Simulation summary

| Formula | Symmetry | System | Theory | Remark | Result |
|---|---|---|---|---|---|
| TiNb2N3 | C2/c | - | PW91 | - | density of states N(E) averaged over approximately E$_{F}$ ± 0.4 eV 0.448 states/eV per atom |
| monoclinic Pt$_{2}$SSe$_{3}$ | No. 10 | - | rVV10 | - | density of states N(E) averaged over approximately E$_{F}$ ± 0.4 eV 0.183 states/eV per atom |
| NbCr2Ta3C6 | P3 | - | DFT-PBEsol | - | density of states N(E) averaged over approximately E$_{F}$ ± 0.4 eV 0.473 states/eV per atom |
| cubic GeOSe | No. 198 | - | DFT (r2SCAN) | doubtful | density of states N(E) averaged over approximately E$_{F}$ ± 0.4 eV 0.059 states/eV per atom |
| VNbO4 | Cmmm | spins alternating (010) planes | DFT-PBEsol | - | density of states N(E) averaged over approximately E$_{F}$ ± 0.4 eV 0.598 states/eV per atom; highest spin moment of any atom 1.161 μB; energy relative to the ferromagnetically initialized configuration 43.42 meV per V atom |
| cubic Rh$_{4}$PdNiS$_{8}$ | No. 216 | - | DFT-PBEsol | - | density of states N(E) averaged over approximately E$_{F}$ ± 0.4 eV 0.621 states/eV per atom |
| nickel(II) oxide | - | 2D form | WC | - | density of states N(E) averaged over approximately E$_{F}$ ± 0.4 eV 0.851 states/eV per atom; spin polarisation of the electronic states near the Fermi level -38.56 %; highest spin moment of any atom 0.843 μB |
| hexagonal CrTi$_{6}$C$_{4}$Zr | No. 187 | - | DFT-PBEsol | - | density of states N(E) averaged over approximately E$_{F}$ ± 0.4 eV 0.611 states/eV per atom; spin polarisation of the electronic states near the Fermi level 2.96 %; highest spin moment of any atom 2.499 μB |
| Co4NiSi10 | Immm | - | DFT (LDA) | - | density of states N(E) averaged over approximately E$_{F}$ ± 0.4 eV 0.296 states/eV per atom |
| FeSb | P63/mmc | - | DFT-PBEsol | doubtful | density of states N(E) averaged over approximately E$_{F}$ ± 0.4 eV 1.292 states/eV per atom |
| hexagonal close-packed nickel | - | spin-restricted | DFT-PBE | doubtful | density of states N(E) averaged over approximately E$_{F}$ ± 0.4 eV 2.291 states/eV per atom |
| monoclinic SnPbLa$_{2}$S$_{6}$ | No. 14 | - | RPBE | - | density of states N(E) averaged over approximately E$_{F}$ ± 0.4 eV 0.204 states/eV per atom |
| hexagonal AlTaTiC | No. 187 | - | DFT (r2SCAN) | - | density of states N(E) averaged over approximately E$_{F}$ ± 0.4 eV 0.316 states/eV per atom |
| cubic perovskite strontium cobaltite | No. 221 | spin-restricted | AM05 | doubtful | density of states N(E) averaged over approximately E$_{F}$ ± 0.4 eV 1.315 states/eV per atom |
| trigonal NbMo$_{2}$TiS$_{8}$ | No. 156 | +1% equibiaxial strain in (0001) | DFT (LDA) | - | density of states N(E) averaged over approximately E$_{F}$ ± 0.4 eV 0.329 states/eV per atom |
| monoclinic Ti$_{5}$HfC$_{3}$N$_{3}$ | No. 8 | (100) biaxial strain, ε$_{∥}$ = +3.6%, ε$_{⊥}$ = 0 | DFT-PBEsol | - | density of states N(E) averaged over approximately E$_{F}$ ± 0.4 eV 0.327 states/eV per atom; strain energy 50.62 meV per atom; mean in-plane stress σ$_{∥}$ (positive = tensile) 20.46 GPa |